Calculated properties

A neutral Te vacancy (V_{Te}) in La6Bi3SbTe2 (C2/m, no. 12) (36-atom cell) was studied in hybrid DFT (HSE06), where its density of states within about 0.4 eV of the Fermi level equals 0.343 states/eV per atom.

Sr2Cu3InSn4 (P-4m2) was studied in DFT (r2SCAN), where its density of states within about 0.4 eV of the Fermi level equals 0.315 states/eV per atom.

Within DFT-LDA, a neutral W vacancy (V_{W}) in WPt2Ni2 (C2/m, no. 12) (30-atom cell) is found to have a density of states within about 0.4 eV of the Fermi level of 1.125 states/eV per atom.

HfZrO (P3m1, no. 156) was studied in PBEsol+U, where its density of states within about 0.4 eV of the Fermi level equals 0.315 states/eV per atom.

CsCu4S3 (P4/mmm) was studied in DFT (r2SCAN), where its density of states within about 0.4 eV of the Fermi level equals 0.510 states/eV per atom.

Within DFT (PBEsol), Ba incorporated on the La sublattice (Ba_{La}) in La2Ir2Cu (C2/m, no. 12) (1 in 12) (remark: doubtful: it relaxed to a cell whose proportions differ from the given one's by over 8%) is found to have a density of states within about 0.4 eV of the Fermi level of 0.595 states/eV per atom.

C incorporated on the N sublattice (C_{N}) in In3NAsSb (Imm2, no. 44) (1 in 5) was studied in DFT (PBEsol) (remark: doubtful: it relaxed to a cell whose proportions differ from the given one's by over 8%), where its density of states within about 0.4 eV of the Fermi level equals 0.238 states/eV per atom.

Sc6As2PSb3 (C2/m, no. 12) was studied in HSEsol+SOC, where its density of states within about 0.4 eV of the Fermi level equals 0.141 states/eV per atom and its energy of mixing from Sc2AsSb and Sc2PSb in the R-3m structure equals 1.666 meV/atom.

Within LAK, Pt2Ni3GeSi3 (Amm2, no. 38) is found to have a density of states within about 0.4 eV of the Fermi level of 0.370 states/eV per atom.

Within r²SCAN+SOC, a neutral Rh antisite on the Sb site (Rh_{Sb}) in LaRhNiSnSb (P4/nmm, no. 129) (30-atom cell) is found to have a density of states within about 0.4 eV of the Fermi level of 0.629 states/eV per atom.

Within SCAN+rVV10, Y4ZnSe3 (I4/mmm, no. 139) is found to have a density of states within about 0.4 eV of the Fermi level of 0.450 states/eV per atom.

LaY4Se5 (R-3m, no. 166) was studied in hybrid DFT (HSE06), where its density of states within about 0.4 eV of the Fermi level equals 0.432 states/eV per atom.

Within DFT (PBEsol), a neutral Ir vacancy (V_{Ir}) in Sc2IrPt (Cmmm, no. 65) (32-atom cell) is found to have a density of states within about 0.4 eV of the Fermi level of 0.525 states/eV per atom.

Within rev-vdW-DF2, Cr3Si-type Mo3Sn is found to have a density of states within about 0.4 eV of the Fermi level of 0.567 states/eV per atom.

PdNiZn5 (P4/mmm, no. 123) was studied in optPBE-vdW, where its density of states within about 0.4 eV of the Fermi level equals 0.357 states/eV per atom.

Within DFT (PBEsol), a neutral Al interstitial (Al_{i}) in Al4NAs3 (C2, no. 5) (48-atom cell) is found to have a density of states within about 0.4 eV of the Fermi level of 0.092 states/eV per atom.

Within DFT (r2SCAN), a neutral Zr vacancy (V_{Zr}) (12-fold site) in Zr6GaBi2 (P-62m, no. 189) (27-atom cell) is found to have a density of states within about 0.4 eV of the Fermi level of 0.676 states/eV per atom.

Cu substituting for Co in CoNi (R-3m) (5.56% Cu) was studied in DFT (r2SCAN), where its density of states within about 0.4 eV of the Fermi level equals 0.993 states/eV per atom, its spin polarisation near the Fermi level equals -70.96 %, its net spin moment of the cell equals 43.45 μB and its largest spin moment on one atom equals 1.932 μB.

NbMoCuAl3 (P63mc, no. 186) was studied in optB88-vdW, where its density of states within about 0.4 eV of the Fermi level equals 0.377 states/eV per atom.

Within DFT-LDA, a neutral Si vacancy (V_{Si}) (8-fold site) in Zr5Si4 (P63/mcm, no. 193) (36-atom cell) is found to have a density of states within about 0.4 eV of the Fermi level of 0.562 states/eV per atom.

Within DFT-LDA, a neutral Zn vacancy (V_{Zn}) (site 2 of 3) in BaPtZn4 (Pmma, no. 51) (24-atom cell) is found to have a density of states within about 0.4 eV of the Fermi level of 0.456 states/eV per atom.

Within hybrid DFT (HSE06), a neutral Au vacancy (V_{Au}) (site 2 of 2) in YPtAu2 (I-4m2, no. 119) (36-atom cell) is found to have a density of states within about 0.4 eV of the Fermi level of 0.283 states/eV per atom.

PoSe3 (Im-3m) was studied in DFT (r2SCAN) (remark: doubtful: the k-mesh, or the interpolation on it, may be too coarse), where its density of states within about 0.4 eV of the Fermi level equals 0.419 states/eV per atom.

Bi incorporated on the Sc sublattice (Bi_{Sc}) in CrB-type ScSi (Cmcm, no. 63) (7.14% Bi) was studied in WC, where its density of states within about 0.4 eV of the Fermi level equals 0.531 states/eV per atom.